HSE06 + spin-orbit coupling gives In0.9375Ga0.0625As/In0.25Al0.75As0.75Sb0.25 on AlAs0.375Sb0.625(001) an electron barrier from the first layer into the second of 1.03 eV, a hole barrier from the first layer into the second of 0.0790 eV, a calculated first layer's gap of 0.334 eV and a calculated second layer's gap of 1.45 eV.